## interstitial C near the interface of SiO2 on the polar faces of 4H-SiC, 2.2 Å deep in a-SiO2 on C-face 4H-SiC (000-1), interface 2, bonded to 2 O and 1 Si in charge state +2, to 1 O and 2 Si in charge state -2
DFT-HSE06 results
remark: one site in one model; includes a wider rearrangement of the stack; this method missed its lab check; includes rebonding
vertical transition level for charge -1 to 0 above the VBM of 4H-SiC: 1.19 eV
lattice relaxation energy following the vertical -1 → 0 transition: 1.85 eV
ΔQ between the relaxed geometries of charge states 0 and -1: 8.7 amu^½ Å